{"formula": "amorphous In-Ga-Zn oxide (In:Ga:Zn = 1:1:4)", "case": "O atom (bonded to 2 In and 2 Zn; 3.18 Å from the defect) at an O vacancy holding one H (charge -1; as H on metal; the missing O was bonded to 1 In, 1 Ga and 2 Zn; nearest metals Zn at 1.6 Å, In at 1.6 Å, Zn at 2.1 Å, Zn at 2.4 Å and Ga at 2.9 Å)", "xc": "r2SCAN meta-GGA", "remark": "not checked against measurements; a learned potential made the glass; it may ionize in a larger cell; metals trap two of the electrons, and in HSE06 such forms are almost never as stable as charge +1; without the cell's charged background, about 0.2 eV higher per unit of positive charge; with the core hole its sign may differ", "initial-state O 1s core-level shift (CLS) from the mean O binding energy in the defect-free film [eV]": -0.05, "O 1s binding energy shift in the initial-state approximation, relative to the same atom without the defect [eV]": -0.01}